Computed values

According to r²SCAN, O13 Rb2 Zr6 in C2/m, monoclinic has an electron occupation of the 4p subshell per rubidium atom of 6.0, an occupied Rb 4p band center relative to the valence band maximum of -8.55 eV, an electron occupation of the 4d subshell per zirconium atom of 1.8, an occupied Zr 4d band center relative to the valence band maximum of -2.60 eV, an electron occupation of the 2p subshell per oxygen atom of 4.9 and an occupied O 2p band center relative to the valence band maximum of -1.68 eV. At the r²SCAN level, V3Te in Pm-3n shows an electron occupation of the 3d subshell per vanadium atom of 4.2, a mean energy of the filled vanadium 3d states measured from the Fermi level of -1.85 eV, an electron occupation of the 5s subshell per tellurium atom of 1.5, a mean energy of the filled tellurium 5s states measured from the Fermi level of -13.97 eV, an electron occupation of the 5p subshell per tellurium atom of 4.1 and a mean energy of the filled tellurium 5p states measured from the Fermi level of -6.14 eV. At the r²SCAN+rVV10 level, C26H28Cl2N4O2RuS2 in C2 shows an electron occupation of the 3p subshell per chlorine atom of 5.1 and an occupied Cl 3p band center relative to the valence band maximum of -4.18 eV. At the r²SCAN level, Ag1 Cu4 Gd1 in F-43m, cubic shows an electron occupation of the 5d subshell per gadolinium atom of 2.7, a mean energy of the filled gadolinium 5d states measured from the Fermi level of -2.73 eV, an electron occupation of the 4f subshell per gadolinium atom of 7.1, a mean energy of the filled gadolinium 4f states measured from the Fermi level of -5.09 eV, an electron occupation of the 3d subshell per copper atom of 9.7 and a mean energy of the filled copper 3d states measured from the Fermi level of -3.10 eV.